Computed values

| formula | case | functional | remark | result |
|---|---|---|---|---|
| bond-breaking step MoCl₄* → MoCl₃* + Cl* on aluminum-precovered molybdenum (321), 5.4 Al nm⁻² | 1.11 nm² cell | RPBE//rev-vdW-DF2 | - | TS energy vs. gas-phase reactant -2.57 eV; difference in gas-referenced transition-state energy between the covered and clean surfaces (covered − clean) 1.16 eV |
| H loss from adsorbed (CH₃)₃CNH₂ to give CH₃C(CH₂)(CH₃)NH₂* and H* on Ru(0001) after preadsorption of 1.9 C5H5 per nm² | 1.59 nm² cell | rev-vdW-DF2 | this method missed its lab check on clean surfaces' barriers; any barrier to entering the layer is left out | TS energy vs. gas-phase reactant -0.41 eV |
| elementary step Zn(C₂H₅)₂* → Zn(C₂H₅)* + C₂H₅* on Rh(111) at an F precoverage of 9.9 nm⁻² | 1.01 nm² cell | optB88-vdW//rev-vdW-DF2 | the same calculation in rev-vdW-DF2 missed its lab check on clean surfaces' barriers; only an estimate, as no saddle converged; a reactant or product has no intact minimum | TS energy vs. gas-phase reactant -3.06 eV |
| dissociation of adsorbed H₂O into OH* and H* on Ir(111) bearing 1.9 hexafluoroacetylacetonate per nm² | 1.61 nm² cell, hfac: hexafluoroacetylacetonate | optB88-vdW//rev-vdW-DF2 | the same calculation in rev-vdW-DF2 missed its lab check on clean surfaces' barriers; the layer rearranges into a higher form than its reference, and a lower one may exist; any barrier to entering the layer is left out | TS energy vs. gas-phase reactant 0.23 eV |
| SiH₃N(CH₃)₂* splitting into N(CH₃)₂* and SiH₃* on the (112) facet of tetragonal MoSi₂, Si-terminated, with 8.1 CO per nm² preadsorbed | 1.24 nm² cell | r²SCAN+rVV10//rev-vdW-DF2 | the same calculation in rev-vdW-DF2 missed its lab check on clean surfaces' barriers; the layer has a lower arrangement that the search missed; the surface itself rearranges; counts from the reactant's rearranged layer; the top may be too high, as its layer is in a higher form than the reactant's; may include a further rebuilding of the surface | TS energy vs. gas-phase reactant 1.91 eV |
| the reaction SiCl2* → SiCl* + Cl* on Si-terminated Mo3Si(110) precovered with 4.4 Cl per nm² | 1.35 nm² cell | rev-vdW-DF2 | this method missed its lab check on clean surfaces' barriers; any barrier to entering the layer is left out | TS energy vs. gas-phase reactant -2.06 eV |
| the reaction Al(CH3)2Cl* → Al(CH3)Cl* + CH3* on Al-terminated RuAl(100) precovered with 1.9 PF3 per nm² | 1.07 nm² cell | RPBE//rev-vdW-DF2 | the surface itself rearranges | TS energy vs. gas-phase reactant -0.17 eV; difference in gas-referenced transition-state energy between the covered and clean surfaces (covered − clean) -0.08 eV |